Calculated properties

InSnI$_3$ in R$\bar{3}$, (0001) surface, film 7.8 angstroms in thickness by hybrid DFT (HSE06) -> E$_{vac}$ − E$_{VBM}$ 5.28 eV
half-Heusler TiRhSb, (110) surface, film 8.6 angstroms in thickness by DFT (LDA) -> E$_{vac}$ − E$_{VBM}$ 4.53 eV
Ca$_2$VO$_4$ in Pbam, (010) surface, film 9.2 angstroms in thickness by HSEsol -> E$_{vac}$ − E$_{VBM}$ 4.38 eV
Na$_4$SnSe$_4$ in P$\bar{4}$2$_1$c, (001) surface, film 10.9 angstroms in thickness by DFT (PBEsol) -> E$_{vac}$ − E$_{VBM}$ 5.64 eV
AgTlO$_2$ in R$\bar{3}$m, (11$\bar{2}$0) surface, film 12.0 angstroms in thickness by HSE03 -> E$_{vac}$ − E$_{VBM}$ 5.67 eV
CaBi$_2$S$_4$, V$_{S}^{×}$ center (6-fold site) in a sheet, 28 atoms per supercell by DFT (r2SCAN) (remark: doubtful) -> E$_{vac}$ − E$_{VBM}$ 5.30 eV
Cs$_2$CaF$_4$ in I4/mmm, (001) surface, film 7.4 angstroms in thickness by hybrid DFT (HSE06) -> E$_{vac}$ − E$_{VBM}$ 7.29 eV
CsO$_3$Br in R3m, (11$\bar{2}$0) surface, film 12.9 angstroms in thickness by PBEsol+D3 -> E$_{vac}$ − E$_{VBM}$ 6.15 eV
K$_2$NaSbO$_4$ in I$\bar{4}$, (100) surface, film 6.1 angstroms in thickness by DFT (LDA) -> E$_{vac}$ − E$_{VBM}$ 5.77 eV
GaS2 in P-1, sheet, 3 layers by vdW-DF-cx -> E$_{vac}$ − E$_{VBM}$ 4.85 eV
MgCd$_2$Zn$_3$S$_6$ in P31m, (10$\bar{1}$0) surface, film 17.6 angstroms in thickness by AM05 -> E$_{vac}$ − E$_{VBM}$ 6.06 eV
RbTlAu$_2$I$_4$ in I222, (010) surface, film 4.3 angstroms in thickness by hybrid DFT (HSE06) -> E$_{vac}$ − E$_{VBM}$ 6.25 eV